Compound  Symmetry  System  Functional  Result
ZnPS3  R-3  freestanding sheet, 4-layer  r2SCAN+D3(BJ)  ionization potential 6.34 eV
SrCaAuZn  Amm2  (010) surface, 4.3 Å film  DFT-r2SCAN  work function 2.56 eV
ordered Sc0.2In0.8N (0 1 0)  Cm  3.5 Å thick film  DFT-HSE06  ionization potential 5.23 eV
Al4N3P  Pm  neutral phosphorus-on-aluminum antisite (P_Al) (site 2 of 4), 32 atoms/cell  DFT-HSE06  calculated widest gap near the Fermi level 1.815 eV; calculated gap between filled and empty levels 1.815 eV